Formula	Space group	Functional	Calculated direct gap Eg^dir [eV]
F5S3Sb	P1, triclinic	HSE06	1.27